First-principles data

| crystal | system | functional | remark | Ru 3d5/2 core-level shift with respect to the substrate line [eV] |
|---|---|---|---|---|
| pristine RuAl(110) | surface Ru atom (bonded to 6 Al and 4 Ru, and to S and O of the adsorbate; 0.1 Å above the adsorbate-free surface's top heavy atom) beside reacted SOCl2 (split into OS (on Al and Ru) and 2 × Cl (on Al and Ru)), adsorbed at a surface density of 1.00 × 10¹⁴ per cm² | PBEsol ΔSCF on r2SCAN+rVV10 geometries | its lab check passed, but had no case like this; other products may be lower | 0.36 |